First-principles data

diffusion of the substitutional Ru–V_Ni complex along the [1$\bar{1}$0]-axis Σ3 (111) symmetric tilt grain boundary of NiAl (CsCl type)
functional: GGA-PBEsol
remark: not checked against measurements
segregation energy from the same defect in bulk NiAl (negative if bound): -0.30 eV